DFT results

Task: estimate the r²SCAN+rVV10 result for AuGeTe (space group No. 31).
Answer: minimum anti-site pair energy 0.73 eV

Q: What does r²SCAN give for Cd2Sr2P3 (space group No. 12)?
A: The minimum anti-site pair energy is 2.26 eV.

Task: estimate the r²SCAN result for Ga4CdAs4Se (space group No. 160).
Answer: minimum anti-site pair energy 0.37 eV